Simulation summary

Fe3ZnC (Pm-3m)
functional: LDA
near-Fermi-level density of states (DOS, window half-width ≈ 0.2 eV): 0.668 states/eV per atom
degree of spin polarisation around E$_F$: -75.69 %
highest spin magnetic moment among all atomic sites: 1.459 Bohr magnetons

4H-zinc sulphide (P6$_3$mc, #186), P63mc (form 2) before relaxation
functional: rev-vdW-DF2
remark: doubtful: it includes the strain energy of another functional's geometry
energy per atom referenced to form 1 in space group P63mc: 1.25 meV atom⁻¹